Simulation summary

Within DFT-r2SCAN, Y2Mn3Si5 (space group P4/mnc) is found to have an Y 4d partial density of states at the Fermi level per eV per Y atom of 0.40, a Mn 3d partial density of states at the Fermi level per eV per Mn atom of 0.72 and a Si 3p partial density of states at the Fermi level per eV per Si atom of 0.15.